Simulation summary

[r2SCAN] tetragonal Cs4RhO4 (I4/m, no. 87): mass loss as O2 in the first decomposition step = 4.6 %
[r2SCAN] O1-CoO2 (P-3m1): mass loss as O2 in the first decomposition step = 8.8 %
[r2SCAN] orthorhombic Cs2NdBiO5 (Imma, no. 74): mass loss as O2 in the first decomposition step = 1.5 %
[r2SCAN+U] monoclinic Na4FeO5 (C2/m, no. 12): mass loss as O2 in the first decomposition step = 7.0 %
[r2SCAN+U] BaSr3Fe4O11 (Cmmm): mass loss as O2 in the first decomposition step = 1.9 %
[r2SCAN] monoclinic SrAgO2 (C2/m, no. 12): mass loss as O2 in the first decomposition step = 3.5 %
[r2SCAN] 2H-YCuO2: mass loss as O2 in the first decomposition step = 4.3 %
[r2SCAN] monoclinic Na2LiBiO4 (P2/c, no. 13): mass loss as O2 in the first decomposition step = 2.0 %
[r2SCAN] CaO2 (I4/mmm): mass loss as O2 in the first decomposition step = 22.2 %
[r2SCAN] orthorhombic SrEuZr2O6 (Cmmm, no. 65): mass loss as O2 in the first decomposition step = 5.1 %
[r2SCAN] orthorhombic KAgO2 (Cmcm, no. 63): mass loss as O2 in the first decomposition step = 8.9 %
[r2SCAN] trigonal KGeIO6 (P312, no. 149): mass loss as O2 in the first decomposition step = 4.8 %
[r2SCAN] triclinic Pb2AuReO6 (P-1, no. 2), species: O2, start: crystal: mass loss as O2 in the first decomposition step = 0.9 %
[r2SCAN] pyrite-type RhO2: mass loss as O2 in the first decomposition step = 5.9 %
[r2SCAN] monoclinic RbK4IO6 (Cm, no. 8): mass loss as O2 in the first decomposition step = 13.8 %
[r2SCAN] orthorhombic Rb5TlO4 (Cmc2_1, no. 36): mass loss as O2 in the first decomposition step = 2.3 %
[r2SCAN] pyrite-type PtO2: mass loss as O2 in the first decomposition step = 4.7 %
[r2SCAN] monoclinic Cs2RbCrO4 (P2_1, no. 4), species: O2, start: crystal: mass loss as O2 in the first decomposition step = 1.4 %
[r2SCAN] monoclinic CuFe3O6 (Pc, no. 7), species: O2, start: crystal: mass loss as O2 in the first decomposition step = 2.4 %
[r2SCAN] Ra2GdBiO6 (P4/mmm): mass loss as O2 in the first decomposition step = 1.7 %
[a search for the first decomposition (r2SCAN+U), in part estimated by learned potentials] rhombohedral Ba3Mn2O8 (R-3m, no. 166): mass loss as O2 in the first decomposition step = 1.6 %
[r2SCAN] CsTl2LaO5 (P4/mmm): mass loss as O2 in the first decomposition step = 3.5 %
[r2SCAN+U] orthorhombic K3CoO2(O2) (Pmmm, no. 47), species: O2, start: crystal: mass loss as O2 in the first decomposition step = 3.3 %
[a search for the first decomposition (r2SCAN), in part estimated by learned potentials] tetragonal LiTlCa2O4 (I4/mmm, no. 139): mass loss as O2 in the first decomposition step = 3.6 %
[r2SCAN] NaRa2OsO6 (P-3m1): mass loss as O2 in the first decomposition step = 7.4 %